DFT results

lone cobalt atom on a free-standing one-layer 1T-HfS2 membrane with two S vacancies, one in each face and as near each other as possible, at its adsorption site
functional: r2SCAN+rVV10
remark: the spin state depends on the k-mesh
local magnetic moment on the Co atom from Hirshfeld partitioning: 0.47 μ_B
total spin magnetic moment: 1 μ_B

isolated system of two neutral potassium atoms, most stable electronic state found
functional: scalar-relativistic r2SCAN
E(next) − E(lowest) for the electron configurations found at R = 2.4 Å: 0.83 eV
E(next) − E(lowest) for the electron configurations found at R = 2.6 Å: 0.79 eV
E(next) − E(lowest) for the electron configurations found at R = 2.8 Å: 0.76 eV
E(next) − E(lowest) for the electron configurations found at R = 3 Å: 0.73 eV
E(next) − E(lowest) for the electron configurations found at R = 3.25 Å: 0.68 eV

calcium-doped tetragonal Hf0.5Zr0.5O2 (space group P42/nmc) with Ca on 3.12% of its cation sites and compensating vacancies on 1.56% of its O sites, in-plane cell vectors of the polar phase's (111) plane scaled by +1% biaxial strain, own orientation of lowest energy, one special quasi-random Zr16Hf15CaO63 cell
functional: DFT-LDA
remark: not checked against measurements
direction-averaged optical permittivity: 5.32

an O vacancy in amorphous In-Ga-Zn oxide (In:Ga:Zn = 3:2:1), mean over samples
functional: HISS + transition-state theory with r2SCAN prefactors
remark: a learned potential made the glass; not checked against measurements
activation energy of diffusion for the defect in the +2 charge state, 100–400 °C: 1.55 eV

WSe2 monolayer, recoil ejection of Se from the surface, kick 25° from the outward normal at a random open azimuth to the Se atom, which has 3 Se-W bonds to the surface and is outermost, 1.51 nm² cell at 0 K, one trajectory after a recoil of 6.472 eV
functional: r2SCAN molecular dynamics
vertical rise Δz of Se at 14.73 fs: 0.51 angstrom
vertical rise Δz of Se at 34.99 fs: 1.06 angstrom
vertical rise Δz of Se at 59.7 fs: 1.52 angstrom
vertical rise Δz of Se at 100.56 fs: 2.05 angstrom
vertical rise Δz of Se at 142.56 fs: 2.53 angstrom
vertical rise Δz of Se at 190.56 fs: 3.03 angstrom

Rh(CH2CHCH2)(CO)2/N2H4 thermal ALD process for Rh on Rh(211), doses: 10 Pa for 2 s then 100 Pa for 10 s, with 5 s purges
functional: a mean-field microkinetic model on optB88-vdW//rev-vdW-DF2 (worse than guessing on published processes)
remark: this model missed its lab check; every site acts as a step edge in the model; the precursor already loosens a ligand as it lands; the model has no sink for the precursor's carbon, so any that stays limits growth; unlimited, CVD-like growth from an endless supply of gas, with solid C favoured
net Rh loading per cycle at T = 400 °C: 32 atoms/nm²

HfO2:Pb (Pca2₁, 6.25% cation-site substitution, 3.12% of O sites vacant for charge balance), zero stress, one Hf30Pb2O62 special quasirandom structure (SQS)
functional: r²SCAN
remark: not checked against measurements
direction-averaged optical permittivity: 4.83

Si(100)-(2×1), with one H on each dimer atom, N atom (in C3CoNO4; bonded to O and Co, and to Si of the surface) of reacted Co(CO)3(NO) (inserted into a surface Si-Si bond), coverage 0.85 per nm²
functional: HSE06 ΔSCF on r2SCAN+rVV10 geometries
remark: its lab check passed, but had no case like this; other products may be lower; less sure, as electrons probably drifted into a level that the hole pulls down
N 1s core-level binding energy (CLBE, from the surface's pre-adsorption vacuum level, aligned to one measured peak): 403.23 eV

Mo (Im-3m), Sb on Mo's site at the 1/2⟨111⟩ edge dislocation, Burgers vector 1/2⟨111⟩, line along ⟨112⟩, glide plane (110), one defect per 7.7 Å of line
functional: r2SCAN on PBEsol geometries
remark: this method missed its lab check in other metals
E_b to the dislocation, positive if attractive: 1.22 eV

oxygen vacancy with incorporated sulfur near the interface between amorphous Al2O3 and the amorphous InGaZnO4 beneath it, 0.4 Å into the a-Al2O3 from interface 2
functional: HSE
remark: one site in one model; includes a wider rearrangement of the stack; its depth differs with its charge; this method missed its lab check
+4/+2 CTL referenced to the VBM of amorphous InGaZnO4: 1.27 eV

Ti(0001) with a terrace I density of 0.8 per nm², etch step *TiI2 + *I → TiI3(g) (the Ti is an adatom, and takes I from the terrace), surface area of 1.19 nm² per cell
functional: rev-vdW-DF2//r2SCAN+rVV10
remark: not checked against measurements; a higher saddle may lie on the way; its electronic state is in doubt; r2SCAN+rVV10's magnetism here may be an artefact; the open-shell product is less sure
overall activation barrier including product desorption (maximum energy increase from any state to a subsequent one): 5.95 eV

SnS-type GeS monolayer, armchair-direction strain of +4%, laterally clamped, geometry optimization from a polar state
functional: r2SCAN+rVV10
remark: not checked against measurements
minimum Ge–S distance for 5-fold coordinated Ge: 2.41 angstrom
largest Ge–S interatomic distance for Ge with 5 neighbours: 3.64 angstrom

dissociative electron ionisation of an isolated WHCl2 molecule into WHCl⁺, atomic chlorine and 2 outgoing electrons
functional: B2GP-PLYP-D3(BJ)//ωB97X-D3(BJ)
remark: not checked against measurements
0 K thermochemical limit for the reaction: 12.68 eV

theta-Al2O3, O-site vacancy, charge +1, spin 1/2, on the O site with 3 Al at a mean 1.83 Å, about Cs symmetry, nucleus: O with 3 Al at 1.76 to 1.89 Å, 3.45 Å from the atom with the most spin, mean of 2 alike
functional: r2SCAN on HSE06 geometries
remark: this charge is never the stable one
e²qQ/h for ¹⁷O: 3.34 MHz
atomic spin population (Voronoi partitioning): 0.018 electrons

gas-phase reaction MoCl5 + cyclo[CH2SiH2CH2SiH2] → Mo(CH2SiH2CH2SiH2Cl)Cl4, second reactant: a molecular model of a carbosilane ring of two Si; surface modeled: a low-k organosilicate
functional: ωB97X-D3(BJ)
separation in the product of the molybdenum and chlorine atoms whose bond was cleaved: 6.57 angstrom
Mo–Cl Mayer bond order in the product (broken bond): 0.00
newly formed Mo–C bond distance in the product: 2.04 angstrom
Mayer bond order of the new Mo-C bond in the product: 1.14
newly formed Si–Cl bond distance in the product: 2.06 angstrom
Mayer bond order of the new Si-Cl bond in the product: 1.12

m-ZrO2(-111), clean before modification, with 6.8 O nm⁻² converted to 2 Cl each, reaction O(surface) + Cl2(g) → 2 Cl(surface) + 1/2 O2(g), surface area of 1.33 nm² per cell
functional: r2SCAN+rVV10
remark: not checked against measurements; a rebuilt layer, which a real surface needn't reach
average reaction energy from zero to this coverage: -0.31 eV

(122) twin boundary of TiSi2 in its C54 structure, axis convention a < b < c (shortest to longest)
functional: RPBE
remark: not checked against measurements
grain-boundary energy, γ_GB: 1.244 J/m2

Nd/F co-substituted rutile TiO2 (1 Ti-site Nd and 1 O-site F per 8 f.u.), lowest-energy configuration found, zero stress, space group P1
functional: GGA-PBEsol
remark: not checked against measurements; the rutile cell is partly reconstructed; 4f levels left out
calculated E_gap: 2.7 eV

NiF3 (R-3, No. 148)
functional: rev-vdW-DF2
remark: not checked against measurements; open d shells are described poorly without a U
formation energy: -1.7 eV per atom

In-Ga-Zn oxide (amorphous, 4:2:3 metal atomic ratio), O atom (bonded to 2 In and 2 Ga; 3.43 Å from the defect) at an O vacancy holding one H (charge +1; as H on metal; the missing O was bonded to 3 In; nearest metals In at 2.1 Å, In at 2.2 Å, In at 2.4 Å, In at 3.1 Å and In at 3.2 Å)
functional: r²SCAN
remark: such values missed their lab check; a learned potential made the glass; the sign means little, as η is near 1
NQCC C_Q for ¹⁷O: -2.05 MHz
EFG asymmetry parameter η: 0.98

single Co adatom on the Au(111) surface
functional: r2SCAN+rVV10
shortest distance to an Au atom at the transition state of the lowest-barrier hop: 2.46 angstrom
h_TS of the easiest hop (zero at the clean surface's outermost atom): 1.71 angstrom
Bader charge at the saddle point of the lowest-barrier hop: 0.50 e
abs(m_s) of the adatom from Hirshfeld partitioning, saddle point of the lowest-barrier hop: 2.18 μ_B

bare TiN(100), reaction Mo(NMe2)4 → Mo(NMe2)3* + NMe2* (Mo(NMe2)4 = tetrakis(dimethylamido)molybdenum), 1.16 nm² cell
functional: optB88-vdW//r2SCAN+rVV10
remark: not checked against measurements
energy of the adsorbed products relative to the separated reactants: -2.95 eV

beta-Si3N4 (P63/m), P on Si's site next to a vacancy of N, charge +1, spin 1/2, on the N site with 3 Si at a mean 1.74 Å, about C1 symmetry, nucleus: N with 1 P at 1.68 Å and 2 Si at 1.76 to 1.77 Å, 1.68 Å from the atom with the most spin
functional: HSE
remark: this charge is never the stable one
isotropic ¹⁴N hfcc: 11.4 MHz
¹⁴N anisotropic hyperfine constant b (A∥ = a + 2b): 4.10 MHz
¹⁴N nuclear quadrupole coupling constant: -2.87 MHz
EFG asymmetry parameter η: 0.70
atomic spin population (Voronoi partitioning): 0.071 electrons
N_s↑ − N_s↓ in the atom's PAW sphere: 0.005 electrons

a-InZnO (In:Zn = 1:3), O atom (neighbours Zn at 1.88 Å (which has 3 O), Zn at 1.94 Å (3 O), Zn at 1.94 Å (4 O), Zn at 2.07 Å (5 O); 2.75 Å from the defect) at an O vacancy holding one H (charge +1; as H on metal; the missing O was bonded to 2 In and 1 Zn; nearest metals Zn at 1.8 Å, In at 2.1 Å, Zn at 2.7 Å, In at 2.7 Å and Zn at 2.9 Å)
functional: LAK on r2SCAN geometries
remark: such values missed their lab check; a learned potential made the glass; includes a lasting rearrangement of the glass
NQCC C_Q for ¹⁷O: 2.91 MHz
EFG asymmetry parameter η: 0.52

gaseous ZrCl2(NMe2), name: dichloro(dimethylamido)zirconium
functional: ωB97X-D3(BJ)
zero-point vibrational energy: 2.296 eV

I⁻ formation from gaseous TeI2 by electron-induced ion-pair dissociation, leaving TeI⁺
functional: B2GP-PLYP-D3(BJ)//ωB97X-D3(BJ)
remark: not checked against measurements
0 K thermochemical limit for the reaction: 6.95 eV

B-Ta2O5, La atom occupying a Ta lattice site
functional: DD-RSH-CAM
remark: less sure for a partly filled d or f shell
E(2+/0) - E_VBM: 1.92 eV
E_CBM - E(2+/0): 3.74 eV
E(0/2−) - E_VBM: 2.34 eV
E_CBM - E(0/2−): 3.31 eV

the gas-phase ion-pair formation e⁻ + MgH(NMe2) → Mg(NMe2)⁺ + H⁻ + e⁻
functional: B2GP-PLYP-D3(BJ)//ωB97X-D3(BJ)
remark: not checked against measurements; a ground state's spin is unsure
0 K thermochemical limit for the reaction: 9.21 eV

silver subfluoride (Ag2F), r²SCAN geometry
functional: LAK + Boltzmann transport with a constant relaxation time
remark: the same calculation in r2SCAN missed its lab check on Hall coefficients for a constant mean free path; so anisotropic that a polycrystal's value can lie far from the mean
ordinary Hall effect (OHE) coefficient in a weak a-axis magnetic field at 295 K (negative for electrons): -5.71 ×10⁻¹⁰ m³/C
ordinary Hall resistivity per unit field ρ_H/B at 295 K for weak B along c (negative for electron-like conduction): -2.83 ×10⁻¹⁰ m³/C
direction-averaged initial slope dρ_H/dB of the ordinary Hall resistivity at 295 K (negative if electron-like): -4.75 ×10⁻¹⁰ m³/C

InGaZnO4 in a low-density amorphous state at 5.24 g/cm³, O atom (neighbours Zn at 1.93 Å (which has 4 O), In at 2.01 Å (3 O), In at 2.12 Å (5 O); 2.68 Å from the defect) at an O vacancy (charge +1; the missing O was bonded to 3 In and 1 Zn; nearest metals In at 1.6 Å, In at 2.0 Å, In at 2.8 Å, Zn at 2.8 Å and Zn at 3.3 Å)
functional: r²SCAN
remark: not checked against measurements; a learned potential made the glass; this form is never the stable one in HSE06
¹⁷O Fermi contact term: -41.3 MHz
principal value of A(¹⁷O) with the smallest magnitude: -23.5 MHz
¹⁷O hyperfine principal value (intermediate in magnitude): -24.1 MHz
largest-magnitude principal value of the ¹⁷O hyperfine tensor: -76.5 MHz

zinc-blende ZnSe (F-43m), Mg on Zn's site, neutral, 1e20 defects/cm³
functional: PBEsol (partly with r2SCAN force constants) + T-matrix and Boltzmann transport
remark: the same calculation in r2SCAN missed its lab check
mean phonon-defect scattering rate at 0.5 THz (mass perturbation only): 0.0077 ns⁻¹
mean phonon-defect scattering rate at 1 THz (mass perturbation only): 0.16 ns⁻¹
mean phonon-defect scattering rate at 1.5 THz (mass perturbation only): 1.4 ns⁻¹
mean phonon-defect scattering rate at 2 THz (mass perturbation only): 9.9 ns⁻¹
mean phonon-defect scattering rate at 3 THz (mass perturbation only): 39 ns⁻¹

complex formation in water (HPO4²⁻ + [Cr(H2O)6]³⁺ ⇌ [Cr(HPO4)(H2O)5]⁺ + H2O), ligand, in any protonation state: phosphate
functional: PBE0-D3(BJ)/SMD//B3LYP-D4 with no outer waters
remark: the same calculation in ωB97M-V/SMD missed its lab check; the method's mean absolute error on like measurements is 8.8 log units
lg K for complex formation at 25 °C: 27.3